DFT results

According to r2SCAN+rVV10, Cs2Ir3Sb3 (space group P63/mcm) has a bulk modulus B0 of 53 GPa. According to DFT (r2SCAN), BaZn3(NH2)3F5 (space group P1) has a bulk modulus B0 of 21 GPa.